Simulation summary

Task: estimate the PBEsol + transition-state theory with r2SCAN vibrations result for Ni2Si (space group Pnma) (stoichiometric compound) (remark: the same calculation in r2SCAN missed its lab check on diffusion in compounds; a lower path may exist).
Answer: activation energy for net-transport (non-tracer) diffusion of Ni along the c axis at 300 °C 2.01 eV, log10 of the mass-transport (non-tracer) diffusion coefficient of Ni along the c axis in cm²/s at 100 °C -29.1, log10 of the mass-transport (non-tracer) diffusion coefficient of Ni along the c axis in cm²/s at 300 °C -19.6 and log10 of the mass-transport (non-tracer) diffusion coefficient of Ni along the c axis in cm²/s at 400 °C -17.0

Q: What does PBEsol + transition-state theory with r2SCAN vibrations give for Ni5Al3 (space group Cmmm) (Ni content 0.2 at.% above stoichiometry, b axis longer than a) (remark: the same calculation in r2SCAN missed its lab check on diffusion in compounds; a lower path may exist)?
A: The activation energy for net-transport (non-tracer) diffusion of Ni along the c axis at 300 °C is 3.09 eV, the log10 of the mass-transport (non-tracer) diffusion coefficient of Ni along the c axis in cm²/s at 100 °C is -41.8, the log10 of the mass-transport (non-tracer) diffusion coefficient of Ni along the c axis in cm²/s at 300 °C is -27.6 and the log10 of the mass-transport (non-tracer) diffusion coefficient of Ni along the c axis in cm²/s at 400 °C is -23.5.